First-principles data

| crystal | space group | system | theory | result |
|---|---|---|---|---|
| Pb2Pd | I4/mcm | Ni-for-Pd substitution (NiPd), 1 in 8 | r2SCAN meta-GGA | density of electronic states g(E) within roughly 0.4 eV on either side of the Fermi level 0.490 states/eV per atom |
| TaW3 | Fm-3m | - | DFT (PBEsol) | density of electronic states g(E) within roughly 0.4 eV on either side of the Fermi level 0.400 states/eV per atom |
| CGeSi2 | P-4m2 | neutral C antisite on the Ge site (CGe), 32-atom cell | DFT (PBE) | density of electronic states g(E) within roughly 0.4 eV on either side of the Fermi level 0.161 states/eV per atom |
| cubic perovskite FeO3Sr | - | La-for-Sr substitution (LaSr), 25% La | DFT (PBEsol) | density of electronic states g(E) within roughly 0.4 eV on either side of the Fermi level 0.272 states/eV per atom; degree of spin polarisation around E_F -36.52 %; net spin magnetization integrated over the cell 13.93 μB; maximum site-projected spin moment 2.933 μB |
| HfO6RuSr2 | I4/m | Na-for-Sr substitution (NaSr), 1 in 6 | r2SCAN meta-GGA | density of electronic states g(E) within roughly 0.4 eV on either side of the Fermi level 0.187 states/eV per atom; degree of spin polarisation around E_F -99.14 %; net spin magnetization integrated over the cell 7 μB; maximum site-projected spin moment 1.273 μB |
| As2In3N | P3m1 | - | revTPSS | density of electronic states g(E) within roughly 0.4 eV on either side of the Fermi level 0.118 states/eV per atom |
| C3Hf2NZr2 | R3m | neutral C antisite on the N site (CN), 32-atom cell | DFT (PBEsol) | density of electronic states g(E) within roughly 0.4 eV on either side of the Fermi level 0.157 states/eV per atom |
| Al3C3Ti | P6_3/mmc | - | r2SCAN meta-GGA | density of electronic states g(E) within roughly 0.4 eV on either side of the Fermi level 0.211 states/eV per atom |
| HfS4Se4Sn2Zr | - | freestanding sheet | DFT (PBE) | density of electronic states g(E) within roughly 0.4 eV on either side of the Fermi level 0.141 states/eV per atom; ΔE_mix vs. isostructural 2D HfSnS2Se2 and 2D ZrSnS2Se2 0.029 meV/atom |
| Nb3S4 | P6_3/m | - | GFN1-xTB (tight binding) | density of electronic states g(E) within roughly 0.4 eV on either side of the Fermi level 0.947 states/eV per atom |
| CHfNZr | R3m | - | DFT-LDA | density of electronic states g(E) within roughly 0.4 eV on either side of the Fermi level 0.243 states/eV per atom |
| Pt2SSe3 | P3m1 | Cl-for-Se substitution (ClSe) (site 1 of 6), 1 in 18 | r2SCAN meta-GGA | density of electronic states g(E) within roughly 0.4 eV on either side of the Fermi level 0.237 states/eV per atom |